First-principles data

| Compound | Case | Method | Remark | Electric quadrupole coupling constant C_Q of the O-17 nucleus [MHz] |
|---|---|---|---|---|
| underdense amorphous InGaZnO4 of density 5.53 g/cm³ | O atom (bonded to 1 In, 1 Ga and 2 Zn; to 1 Ga and 2 Zn without the defect; 3.56 Å from the defect) at an O vacancy (charge +2; the missing O was bonded to 1 In, 2 Ga and 1 Zn; nearest metals In at 2.4 Å, Ga at 2.5 Å, Zn at 2.5 Å, Ga at 2.7 Å and Ga at 3.3 Å) | HSE06 on r2SCAN geometries | such values missed their lab check; a learned potential made the glass | 5.08 |